HISS predicts that tetragonal CuO2Sr (uniaxial strain ∥ [001]: +1.5%) has a volume of 13.2 Å³ per atom.